Calculated properties

MACE-MPA-0 (machine-learned potential) gives hexagonal lanthana (space group P-3m1) (+0.75% uniaxial strain along [1-100]) a lowest optical phonon at the zone centre (negative if imaginary) of 90.44 cm⁻¹.